DFT results

r²SCAN gives zirconium at the Σ5 (210)[001] symmetric tilt grain boundary in bcc molybdenum (substitutional at a Mo site 2.4 Å from the GB plane, one solute per 0.89 nm²) (remark: this method missed its lab check) an E_seg vs. substitutional solute in bulk Mo (E_seg < 0: segregation favored) of -0.09 eV.